DFT results

| Formula | System | Theory | Remark | Result |
|---|---|---|---|---|
| Zr–β-Ga2O3(001) interface | - | r²SCAN with HSE06 band edges | this method failed its lab check | electron barrier -0.15 eV; hole barrier 4.33 eV |
| CuAu3(100) [Pm-3m]/LaYO3(100) [Pnma] interface | - | r²SCAN+rVV10 with HSE06 band edges | this method failed a lab check: a barrier's change between two metals on one substrate | electron barrier 3.03 eV; hole barrier 3.33 eV |
| CaAg on 6H-SiC(000-1) | - | r²SCAN with HSE06 band edges | this method failed its lab check | electron barrier 2.51 eV; hole barrier 0.40 eV |
| palladium substitution for cobalt at the type B interface between CoSi2(111) and Si(111) | 1.95×10¹⁴ per cm² | HSE06 | an idealized interface; the same calculation in r2SCAN failed its lab check | electron barrier 0.53 eV; hole barrier 0.63 eV |
| FeNi3(100) [Pm-3m]/GeAsSe(001) [Pnna] interface | - | r²SCAN+rVV10 with HSE06 band edges | this method failed a lab check: a barrier's change between two metals on one substrate | electron barrier 1.45 eV; hole barrier 0.82 eV |
| Cu3Au(111) [Pm-3m]/CaCO3(0001) [R-3c] interface | - | r²SCAN+rVV10 with HSE06 band edges | this method failed a lab check: a barrier's change between two metals on one substrate | electron barrier 4.22 eV; hole barrier 2.91 eV |
| β-gallia-type Ga2O3(010) covered by Sb(0001) | - | r²SCAN+rVV10 with HSE06 band edges | - | electron barrier 1.53 eV |
| Pd(111) [Fm-3m]/ZnGeO3(0001) [R-3] interface | - | r²SCAN+rVV10 with HSE06 band edges | this method failed a lab check: a barrier's change between two metals on one substrate | electron barrier 1.42 eV; hole barrier 3.04 eV |
| Te substituting for Si at the NiSi2(001)/Si(001) interface | 1.69×10¹⁴ per cm² | HSE06 | a lone dopant may differ; an idealized interface; the same calculation in r2SCAN failed its lab check | electron barrier 0.09 eV; hole barrier 1.06 eV |
| TaSi2–Si(111) interface, with Ca segregation | - | r²SCAN with HSE06 band edges | this method failed its lab check | electron barrier 0.23 eV; hole barrier 0.89 eV |
| PdCu–AlP(110) interface | - | r²SCAN with HSE06 band edges | this method failed its lab check | electron barrier 0.87 eV; hole barrier 1.39 eV |
| brookite-type TiO2(001) covered by Ir(001) | - | r²SCAN+rVV10 with HSE06 band edges | - | electron barrier 0.84 eV |